Calculated properties

r2SCAN+rVV10//rev-vdW-DF2 gives Al(CH3)I2* → AlI2* + CH3* on the Al-terminated γ-TiAl (110) surface (remark: the same calculation in rev-vdW-DF2 missed its lab check; the slab's lower magnetic state isn't used) a barrier height from the adsorbed reactant to the transition state of 0.27 eV and a saddle-point energy with respect to the gaseous reactant of -1.76 eV. r2SCAN+rVV10//rev-vdW-DF2 predicts that the reaction Al(acac)(CH3)2* → Al(acac)(CH3)* + CH3* on Al/Ir-terminated IrAl(110) (acac: acetylacetonate) (remark: the same calculation in rev-vdW-DF2 missed its lab check; a bond is so stretched that an adsorbate may be little more than its pieces) has a barrier height from the adsorbed reactant to the transition state of 0.21 eV. r2SCAN+rVV10//rev-vdW-DF2 gives breakdown of CCHCHCHCCHC already adsorbed on iridium (111) into CCHCHCHC* and CHC* (remark: the same calculation in rev-vdW-DF2 missed its lab check) a barrier height from the adsorbed reactant to the transition state of 1.73 eV. RPBE//rev-vdW-DF2 gives the reaction CH3C(O)CHC(CH2)O* → CH2C(O)CHC(CH2)O* + H* on Mo(321) a barrier height from the adsorbed reactant to the transition state of 0.75 eV.